crystal & space group & case & functional & remark & surface formation energy [J m⁻²] \\
\hline
Zr-Cr-Zn compound Zr$_{4}$CrZn$_{3}$ & P4/mmm & (110) face, 4.6 Å film & DFT (PBEsol) & - & 1.86 \\
Rh$_{3}$Si (rhodium silicide) & I4/mcm & (101) face, 6.5 Å film & DFT (PBEsol) & - & 2.28 \\
FrRbMnF$_{6}$ (francium rubidium manganese fluoride) & F$\bar{4}$3m & (110) face, 9.4 Å film & r2SCAN meta-GGA & - & 0.16 \\
UPdSn & P63/mmc & (10-10) surface, 8.5 Å film & r2SCAN meta-GGA & - & 1.26 \\
Ba-Ni-Ga compound BaNiGa$_{2}$ & R$\bar{3}$m & (11$\bar{2}$0) face, 10.4 Å film & r2SCAN+SOC & - & 0.84 \\
Fe-Pt-Pd-Ni compound Fe$_{5}$Pt$_{2}$PdNi$_{2}$ & Pmmm & (110) face, 4.3 Å film & HSE12s & doubtful: it includes the strain energy of another functional's geometry & 1.52 \\
Sc-Zr-In compound ScZr$_{4}$In & Cmmm & (010) face, 21.2 Å film & r2SCAN+SOC & doubtful: it includes the strain energy of another functional's geometry & 1.98 \\
W-Mo compound WMo & Fd$\bar{3}$m & (111) face, 3.6 Å film & PET-MAD-S 1.6 (machine-learned potential) & - & 3.66 \\
TaVGe & P4/nmm & (100) surface, 7.1 Å film & r2SCAN meta-GGA & - & 2.55 \\
YCo$_{2}$AlC (yttrium cobalt aluminum carbide) & Cmcm & (100) face, 7.6 Å film & DFT-LDA & doubtful: it includes the strain energy of another functional's geometry & 2.41 \\
Ca-Pt-Al compound CaPtAl & Pnma & (100) face, 10.6 Å film & r2SCAN meta-GGA & - & 1.31 \\
(001) CsBH$_{4}$ surface & F$\bar{4}$3m & 14.4 Å film & PET-OMAD-S (machine-learned potential) & - & 0.08 \\
(10$\bar{1}$0) Al$_{3}$AsSb$_{2}$ surface & P6$_{3}$mc & 3.7 Å film & PET-MAD-S 1.6 (machine-learned potential) & - & 0.49 \\
Zr3Nb2N5 & C2/m & (100) surface, 13.8 Å film & r2SCAN meta-GGA & - & 2.55 \\
PdPt$_{2}$NiGe$_{2}$ (palladium platinum nickel germanide) & P3m1 & (11$\bar{2}$0) face, 6.0 Å film & r2SCAN meta-GGA & - & 1.51 \\
Ca-Ag-In-Ga compound Ca$_{4}$Ag$_{2}$InGa & R$\bar{3}$m & (11$\bar{2}$0) face, 5.2 Å film & r2SCAN+SOC & doubtful: it includes the strain energy of another functional's geometry & 0.66 \\
YScIr & Pnma & (001) surface, 17.1 Å film & r2SCAN+rVV10 & doubtful: it includes the strain energy of another functional's geometry & 1.37 \\
Ru-Rh compound Ru$_{4}$Rh$_{3}$ & P6$_{3}$/m & (0001) face, 8.5 Å film & DFT (PBEsol) & - & 2.79 \\
(11$\bar{2}$0) Ga$_{4}$AlP$_{3}$As$_{2}$ surface & R3m & 5.9 Å film & DFT-LDA & doubtful: it includes the strain energy of another functional's geometry & 0.96 \\
SmRh$_{2}$Ge$_{2}$ (samarium rhodium germanide) & I4/mmm & (100) face, 8.2 Å film & DFT (PBEsol) & - & 1.64 \\
(001) perovskite YFeO$_{3}$ surface & - & 10.3 Å film & DFT (PBEsol) & - & 1.21 \\
Pd-Au-Ag compound PdAuAg & C2 & (100) face, 6.9 Å film & EAM (force field) & - & 1.11 \\
Na2CdGeO4 & I-4 & (100) surface, 10.3 Å film & r2SCAN meta-GGA & - & 0.93 \\
La-Pt-Pd compound La$_{2}$PtPd$_{2}$ & Immm & (001) face, 4.0 Å film & r2SCAN meta-GGA & - & 1.58 \\
BaAuO$_{2}$ (barium gold oxide) & P6$_{3}$/mmc & (11$\bar{2}$0) face, 6.3 Å film & r2SCAN+D3(BJ) & - & 0.53 \\
ZrCoGe (zirconium cobalt germanide) & P4/nmm & (100) face, 9.5 Å film & DFT-LDA & doubtful: it includes the strain energy of another functional's geometry & 2.30 \\
(100) Sc$_{4}$SbTe$_{3}$ surface & I4/mmm & 11.6 Å film & HISS & doubtful: it includes the strain energy of another functional's geometry & 0.34 \\
Ga-Sn-Bi compound GaSnBi & I4mm & (100) face, 12.0 Å film & HSE06 hybrid DFT & doubtful: it includes the strain energy of another functional's geometry & 0.34 \\
InGaSb2 & I-42d & (110) surface, 11.2 Å film & r2SCAN+rVV10 & doubtful: it includes the strain energy of another functional's geometry & 0.62 \\
Mg-Sc-Pd-Ga compound MgScPd$_{4}$Ga$_{2}$ & R$\bar{3}$m & (10$\bar{1}$0) face, 3.8 Å film & r2SCAN meta-GGA & - & 1.35 \\
V3CrMn & Cmcm & (001) surface, 4.0 Å film & r2SCAN meta-GGA & - & 3.17 \\
Ca5Ag & P4/mmm & (110) surface, 8.0 Å film & DFT (PBEsol) & - & 0.55 \\